Sc3SbO3 (C2/m) was studied in SevenNet-l3i5 (machine-learned potential), where its VRH shear modulus G equals 20.86 GPa, its aggregate Young's modulus Y (VRH) equals 57.68 GPa, its Poisson's ratio from the Hill-averaged bulk and shear moduli equals 0.383, its polycrystalline longitudinal elastic wave velocity vl equals 4.924 km s⁻¹, its transverse acoustic velocity vT in polycrystalline form equals 2.147 km s⁻¹ and its Debye temperature (elastic) equals 286.7 K.
Within DFT-HSE06, CuAu3 (Pm-3m) is found to have a formation energy from the elements of -0.1 eV atom⁻¹. Experiment gives CuAu3 (phase not stated) a formation enthalpy of -16.1 kJ/mol (298 K).
ZnNi6Ti (P-6m2) was studied in SevenNet-l3i5 (machine-learned potential), where its compression modulus equals 194 GPa.
Within SevenNet-l3i5 (machine-learned potential), NaHCl2 (Pnnm) (+4.5% [010] uniaxial strain, lateral dimensions fixed) is found to have a strain energy of 2.838 meV atom⁻¹ and a longitudinal stress in uniaxial tension (+) or compression (−) of 0.876 GPa.